Calculated properties

W4GeSi7 (space group P4mm, no. 99) by MACE-MPA-0 (machine-learned potential) => lowest q = 0 optical phonon frequency ν_opt (minus sign if imaginary) 115.4 cm^-1